Calculated properties

Compound  Symmetry  System  Theory  Remark  Result
SnSb2Te4  R-3m  cadmium dopant on a tin site (CdSn), 1 in 4  vdW-DF2  doubtful: it includes the strain energy of another functional's geometry  substitution energy E_sub 0.08 eV
In2Ga2BAs5  I-4m2  (100) slab, 4.0 Å film  r²SCAN  -  E_surf 0.48 J m-2
NbSnS2Se2  C2/m  two-dimensional structure, 1 layer  rev-vdW-DF2  -  workfunction 5.71 eV
TaNbCu2Al2  Amm2  neutral copper-on-aluminum antisite defect (CuAl) (next to 2 Al, 4 Cu, 3 Nb and 3 Ta), 36-atom cell, from the pure elements  PET-OMAD-S (machine-learned potential)  -  formation energy 1.01 eV
Zr5RhZn4  P4/mmm  (110) surface, 9.4 Å film  HSE06  -  calculated band-gap energy 0.00 eV
Mg3In2Ga  Cmmm  -  r²SCAN+SOC  -  D(E) averaged from about 0.4 eV below to about 0.4 eV above E_F 0.344 states/eV per atom
CsCl-type VRu  -  (110) slab, 16.8 Å film  PET-OMat-S (machine-learned potential)  -  E_surf 2.17 J m-2
Sc3IrO6  R-3  Ca substituting for Sc, 1 in 12  r²SCAN  -  unit-cell edge length a 8.893 Å; cell length c 10.41 Å; mean distance between the dopant and its 6 nearest neighbours 2.291 Å; ΔV/V (per-atom volumes) 1.190 %
kagome potassium vanadium antimonide  -  neutral missing antimony atom (Va_Sb) (3-fold site), 27-atom cell  r²SCAN  -  average outward breathing displacement of the defect's nearest neighbours -0.020 Å; maximum atomic displacement in the host lattice 0.188 Å
Zr4NbN5  R-3m  neutral interstitial hydrogen atom (H_i), 30-atom cell, from the pure elements  r²SCAN  -  formation energy 1.37 eV
molybdenum diarsenide  C2/m  calcium dopant on a molybdenum site (CaMo), 8.33% Ca  r²SCAN  -  D(E) averaged from about 0.4 eV below to about 0.4 eV above E_F 0.365 states/eV per atom
MgLa2YN  P4/mmm  -  AM05  -  D(E) averaged from about 0.4 eV below to about 0.4 eV above E_F 0.868 states/eV per atom